Computed values

| crystal | symmetry | functional | remark | ΔH$_{mix}$ relative to CaCu$_{6}$Ge$_{2}$ (P4/mmm) and CaZn$_{6}$Ge$_{2}$ (P4/mmm) [meV/atom] |
|---|---|---|---|---|
| Ca$_{2}$ZnCu$_{11}$Ge$_{4}$ | I4/mmm | N12 | doubtful: it includes the strain energy of another functional's geometry | -26.45 |